Calculated properties

V_O with added S near the a-HfO2/a-InGaZn4O7 interface, distance from interface 1 into the amorphous HfO2: 0.2 Å / HISS (remark: one site in one model; a metastable level in HSE06; the passivant doesn't stay bonded at the defect; the defect moves or rebonds away from this site; includes a wider rearrangement of the stack; an unsure charge correction; its depth differs with its charge; the same calculation in HSE06 missed its lab check) / (+6/+5) charge transition level above the VBM of amorphous InGaZn4O7 3.31 eV
V_O+NH near the interface of amorphous Al2O3 on amorphous InGaZn4O7, distance from interface 1 into the amorphous Al2O3: 0.2 Å / TASK (remark: one site in one model; one charge is only metastable; the passivant doesn't stay bonded at the defect; the same calculation in HSE06 missed its lab check) / (0/-2) charge transition level above the VBM of amorphous InGaZn4O7 2.79 eV